Simulation summary

cubic TiSiO₄ (space group F4̄3m), at p = 1.5 GPa / B3LYP / calculated lowest direct band-gap energy E_dir: 6.423 eV